Computed values

HSE06 hybrid DFT gives an atomically thin sheet of WTe$_2$ (tungsten ditelluride) a valence band maximum below the vacuum level of 4.98 eV.

DFT (PBE) predicts that an atomically thin sheet of TiS$_2$ (titanium disulfide) (cell parameters taken from SnS$_2$) has a valence band maximum below the vacuum level of 6.42 eV.